Calculated properties

| Formula | Space group | Case | Method | Result |
|---|---|---|---|---|
| (11-20)-oriented InAl3PAs3 surface | P3m1 | 8.1 Å film | LDA | ionization energy 5.50 eV |
| Nb2Mo2AlC3 | P6_3/mmc | - | SevenNet-l3i5 (machine-learned potential) | energy of formation -0.37 eV/atom |
| Co3Zn | R-3m | - | r2SCAN | density of states within about 0.2 eV of the Fermi level 0.579 states/eV per atom; mean Fermi velocity 4.279 10⁵ m/s; spin polarisation near the Fermi level -52.83 %; shear modulus (Hill average) 80.89 GPa; Young's modulus (Hill average) 211.2 GPa; elastic constant C11 340.5 GPa |
| Nb3MoCo8 | P3m1 | - | PBEsol+SOC | density of states within about 0.4 eV of the Fermi level 1.580 states/eV per atom; largest spin moment on one atom 1.150 μB; largest orbital moment on one atom, in size 0.051 μB |
| (001)-oriented CrNi2 surface | I4/mmm | 10.7 Å film | HSE06 | calculated band gap 0.00 eV |
| (11-20)-oriented GaAl3P3As surface | P3m1 | 3.9 Å film | PBEsol | surface energy 0.72 J/m2 |
| Ba3Pd2Cu2 | C2/m | (010) surface, 4.4 Å film | HSE06 | work function 2.10 eV |
| Ru2Ni3Si5 | Cmmm | - | r2SCAN | bulk modulus 231 GPa |